DFT results

Task: estimate the rev-vdW-DF2//r2SCAN+rVV10 result for the reaction phenol → OPh* + H* (by O-H scission, opening one of the surface's Si-O bonds) on methylated a-SiO2 slab modeling SiOCH, bearing 2.8 Si-CH3 groups and 1.4 OH groups per nm² (supercell area of 1.45 nm²) (remark: not checked against measurements; one patch of a glass that a learned potential made; the slab may have a lower form).
Answer: energy of the adsorbed products relative to the separated reactants -0.61 eV

Q: What does DD-PBE0 on HSE06 geometries give for a pair made of substitutional B and a Ge vacancy in diamond-cubic germanium (at the measured lattice, charge 0, spin 1/2, about Cs symmetry, nucleus: Ge with 4 Ge at 2.44 to 2.47 Å, 4.11 Å from the atom with the most spin, mean of 2 alike) (remark: sensitive to the k-mesh)?
A: The Voronoi spin population of the atom is 0.036 electrons.

Q: What does r2SCAN+rVV10 give for wurtzite-type Al0.75Sc0.25N containing Ge at 18.8% of cation sites and charge-balancing cation vacancies at 6.25% of cation sites (fully relaxed, single Al24Sc12Ge9N48 SQS) (remark: the same calculation in HSE06 missed its lab check)?
A: The computed E_g (counting any defect levels) is 2.78 eV.

Q: What does r2SCAN on HSE06 geometries give for a Mn-for-Si substitution in beta-silicon nitride (charge -2, spin 5/2, about Cs symmetry, nucleus: Si with 4 N at 1.65 to 1.76 Å, 3.04 Å from the atom with the most spin, mean of 2 alike)?
A: The Voronoi spin population of the atom is 0.016 electrons.

Task: estimate the r2SCAN+rVV10 result for a surface Ru atom (bonded to O and 9 Ru, and to C of the adsorbate; 1.0 Å below the adsorbate-free surface's top heavy atom; one of 2 alike) beside intact adsorbed RuCpEt(CO)2 on O-precovered Ru(0001) (0.25 ML, hcp sites, 2×2) (adsorbed at a surface density of 0.99 × 10¹⁴ per cm²) (remark: at best metastable, as a reacted form is lower).
Answer: bond distance R(Ru–O) 2.04 angstrom, d_min(Ru–Ru) 2.65 angstrom, maximum bond distance r_max(Ru–Ru) 2.83 angstrom and r(Ru_surf–C_ads) 2.20 angstrom

Task: estimate the r2SCAN+rVV10 result for monoclinic Hf0.5Zr0.5O2, space group P21/c, with Ce substituted on 6.25% of the cation sublattice (Hf15Zr15Ce2O64 SQS supercell, one configuration, matched to the polar phase's (111) plane at +2% biaxial strain, own lowest-energy orientation).
Answer: mean q_B(Ce) 2.40 e, mean q_B(Hf) 2.72 e, mean q_B(Zr) 2.68 e and mean q_B(O) -1.34 e

Task: estimate the PBE0-D3(BJ) result for the gas-phase reaction Mo((CH3)3CN)2(N(CH3)2)2 → Mo((CH3)3CN)(N(CH3)2)2 + (CH3)3CN (remark: not checked against measurements; a ground state's spin is unsure; a species has a lower, rearranged form).
Answer: enthalpy of reaction at 298 K 473.3 kJ mol⁻¹ and reaction entropy change, ΔS_r, at 298 K and 1 bar 195 J/(mol K)

Q: What does r2SCAN with semicore states give for an O atom (bonded to 1 In and 2 Ga at 1.85 to 2.09 Å) in amorphous indium gallium zinc oxide with an atomic ratio of In:Ga:Zn = 2:2:1 (sample 5, generated by quenching, no defect introduced) (remark: such values missed their lab check; a learned potential made the glass)?
A: The NQCC C_Q for ¹⁷O is 5.68 MHz.

Task: estimate the r2SCAN+rVV10 result for a free-standing (11-20) film of 4 cation layers cut from hexagonal (P-3m1) La2O3 (clean slab, indexed to a 3.9 × 3.9 × 6.1 Å bulk cell) (remark: not checked against measurements; the k-mesh can miss a band edge).
Answer: mean electron affinity χ of the two faces, referenced to the bulk conduction band minimum 0.09 eV

Q: What does binary-encounter-Bethe (BEB) theory on Hartree-Fock orbitals with an ωB97M-V threshold give for gaseous Al(NMe2)3 (name: tris(dimethylamido)aluminium) (remark: not checked against measurements)?
A: The electron-impact TICS at 50 eV is 24.9 Å², the electron-impact TICS at 70 eV is 26.4 Å², the electron-impact TICS at 100 eV is 25.7 Å², the electron-impact TICS at 200 eV is 20.4 Å², the electron-impact TICS at 500 eV is 11.9 Å² and the electron-impact TICS at 1000 eV is 7.20 Å².

Q: What does r2SCAN+rVV10 give for wurtzite-structure AlN with 8.33% of its cation sites occupied by B ((0001)-oriented film at +1% biaxial strain, single Al44B4N48 special quasirandom structure) (remark: this method missed its lab check)?
A: The kt² is 7.7 %.

Q: What does PBEsol on HSE06 geometries give for a C-for-O substitution in monoclinic hafnium oxide (P21/c, monoclinic) (charge +1, spin 1/2, on the O site with 3 Hf at a mean 2.08 Å, about C1 symmetry, nucleus: Hf with 7 O at 2.04 to 2.24 Å, 3.14 Å from the atom with the most spin)?
A: The Voronoi spin population of the atom is 0.012 electrons.

Task: estimate the ωB97M-V//r2SCAN+rVV10 result for MoO2Br2 adsorbed on amorphous Al2O3 surface with an OH density of 7.2 nm⁻² (supercell area of 1.11 nm²) (remark: not checked against measurements; includes a surface proton's move; one patch of a glass that a learned potential made; the slab has a lower form).
Answer: E_ads of the molecule (negative = bound) -1.80 eV

Task: estimate the PBEsol + Boltzmann transport with a constant relaxation time result for LaRu3Si2 (P6/mmm) (r2SCAN structure) (remark: the same calculation in r2SCAN missed its lab check on Hall coefficients for a constant mean free path; the mean Hall coefficient's sign depends on the scattering that is assumed; so anisotropic that a polycrystal's value can lie far from the mean).
Answer: ordinary Hall effect (OHE) coefficient in a weak a-axis magnetic field at 295 K (negative for electrons) 7.43 ×10⁻¹⁰ m³/C, low-field ordinary R_H (295 K, H ∥ c) -0.551 ×10⁻¹⁰ m³/C and 295 K ordinary Hall coeff. (low field, avg. over directions, − for electrons, + for holes) 4.77 ×10⁻¹⁰ m³/C

Q: What does HISS give for V_Ga decorated with H near the a-Al2O3/a-InGa3Zn2O8 interface (in the amorphous InGa3Zn2O8, 2.2 Å away from interface 1) (remark: one site in one model; the defect moves or rebonds away from this site; not checked against measurements)?
A: The binding energy E_b referenced to an isolated H atom, positive for a bound state, with the defect charge unchanged at -2 is 4.98 eV and the binding energy with respect to atomic H (positive = exothermic binding) at E_F = E_C of amorphous InGa3Zn2O8 is 3.23 eV.

Q: What does PBE0-D3(BJ)//ωB97X-D3(BJ) give for the reaction PtCl2(CO)2(g) + Si2H6(g) → Pt(SiH3)Cl(CO)2(g) + SiH3Cl(g) (remark: not checked against measurements; a far lower saddle may exist)?
A: The enthalpy change at 298 K from the separated reactants to the singlet activated complex of step 2 of 2 is 17.2 kJ mol⁻¹.